DFT results

Formula  Space group  System  Functional  Remark  Substitutional energy [eV]
RhIr3O8  Cmmm  In substituting for Ir (site 2 of 2), 1 in 6  PET-MAD-S 1.6 (machine-learned potential)  -  -1.01
Ge2Si  Imma, #74  arsenic dopant on a germanium site (next to 4 Ge), substitution level 1/20  PW91  doubtful: it includes the strain energy of another functional's geometry  0.59
CdHg5S5Se  P3m1, #156  bromine dopant on a sulfur site (site 3 of 5), substitution level 1/15  PET-OMat-S (machine-learned potential)  -  -0.67
ZnCdGe2P4  I-4, #82  gold dopant on a cadmium site, substitution level 1/4  RPBE  doubtful: it includes the strain energy of another functional's geometry  1.04
K2PtC2  P-3m1, #164  gold dopant on a platinum site, substitution level 1/6  PET-OMat-S (machine-learned potential)  -  0.75
orthorhombic cadmium metastannate  -  copper dopant on a cadmium site, substitution level 1/8  PBEsol  -  2.21
ordered WS0.75Se1.25  P3m1, #156  bromine dopant on a sulfur site (site 2 of 3), substitution level 1/9  PBE+D3(BJ)  -  1.85
WHfS2Te2  P-6m2, #187  bismuth dopant on a tellurium site, substitution level 1/8  PBE+D3(BJ)  -  0.32
Si4GeC3  P-43m, #215  phosphorus dopant on a germanium site, substitution level 1/4  MACE-MPA-0 (machine-learned potential)  -  -1.10
Pb2ZnO3  P4mm, #99  aluminum dopant on a zinc site (site 1 of 2), substitution level 1/4  optB88-vdW  doubtful: it includes the strain energy of another functional's geometry  -1.47
AuCu3-type LaTl3  -  cadmium dopant on a thallium site, substitution level 1/24  vdW-DF-cx  doubtful: it includes the strain energy of another functional's geometry  0.16
GeSi2N4  Pm, #6  aluminum dopant on a silicon site (site 1 of 4), substitution level 1/8  SevenNet-0 (machine-learned potential)  -  0.93
In2Al2N3P  Pmm2  Pb substituting for Al (next to 2 N), 1 in 8  r²SCAN  doubtful: it includes the strain energy of another functional's geometry  3.25
ordered Ge0.875Si0.125  P3m1, #156  indium dopant on a silicon site, substitution level 1/4  PBEsol  doubtful  0.57
SnSi2CGe2  P1, #1  phosphorus dopant on a carbon site (3-fold site), substitution level 1/6  LDA  doubtful: it includes the strain energy of another functional's geometry  -2.66
A15 triniobium aluminide  Pm-3n, #223  tin dopant on an aluminum site, substitution level 1/8  r²SCAN  -  0.04